Simulation summary

Crystal  Symmetry  Functional  Remark  Result
orthorhombic Co3V3O8  Imm2, No. 44  DFT-r2SCAN  -  V/N 10 Å^3/atom
monoclinic Sr3P2S8  Cm, No. 8  r²SCAN+rVV10  -  crystal density 3.15 g cm⁻³; crystal binding energy relative to isolated atoms 4.29 eV per atom
rhombohedral Eu2BiAs  R-3m, No. 166  DFT-r2SCAN  -  V/N 32 Å^3/atom
trigonal Tl2TiF6  P-3m1, No. 164  DFT-r2SCAN  -  total magnetic moment per atom 0.0 μB per atom
tetragonal Na6BiSb  P4/nmm, No. 129  r²SCAN+rVV10  -  crystal density 3.70 g cm⁻³; formation energy with respect to competing phases 13 meV atom⁻¹; crystal binding energy relative to isolated atoms 2.03 eV per atom
hexagonal V2OCl2  P-6m2, No. 187  r²SCAN+rVV10  -  crystal density 3.83 g cm⁻³; crystal binding energy relative to isolated atoms 4.89 eV per atom
tetragonal CuBr  P4/nmm, No. 129  DFT-r2SCAN  -  computed energy gap of a single layer in vacuum 2.02 eV
orthorhombic Mn16O31  Amm2, No. 38  r²SCAN+U  the magnetic order is undecided  total magnetic moment per atom 0.1 μB per atom
ScF3  Fd-3m  DFT-PBE  -  computed minimum direct band gap 6.76 eV
rhombohedral RbYMg2Se4  R-3m, No. 166  GW (G0W0@r²SCAN)  -  computed band gap 3.9 eV
hexagonal Y2Ru3Al  P63/mmc, No. 194  DFT-PBEsol  -  formation energy from the elements -0.4 eV per atom
tetragonal LuCo5Pt4  I4/mmm, No. 139  DFT-r2SCAN  the magnetic order is undecided  magnetic energy difference ΔE = E_other − EFM (lowest-energy other order) 1 meV per magnetic atom